| crystal | system | functional | remark | infrared intensity (per cell, field normal to the surface) [km/mol] |
|---|---|---|---|---|
| OH-terminated α-cristobalite SiO₂(101) with 4.9 single Si-OH groups per nm² | band of the bend of OH bonded to Si (3 modes per cell) at the reacting site before the step O-HfCl3* + N2H4 → O-HfCl2(NHNH2)* + HCl (earlier: HfCl4 binds at O-H and loses Cl as HCl), 1.6 nm² per periodic cell | PBEsol | not checked against measurements | 110 |
| clean Si(001)-2×1 | band of the Si-H stretch of SiH bonded to two Cl and Ge (one mode per cell) at the reacting site after the step SiH2Cl2(g) → SiHCl2* + H* (at the two atoms of one dimer (bare Ge and bare Ge)), 2.4 nm² cell | PBEsol | not checked against measurements; the product may have lower forms | 0.2 |